Calculations on LaScZnIn [P42/mmc] with HISS yield a density of states within about 0.4 eV of the Fermi level of 0.637 states/eV per atom, a shear modulus (Hill average) of 27.54 GPa, a Young's modulus (Hill average) of 71.44 GPa, an elastic constant C11 of 116.7 GPa, an elastic constant C12 of 12.40 GPa and an elastic constant C13 of 50.01 GPa.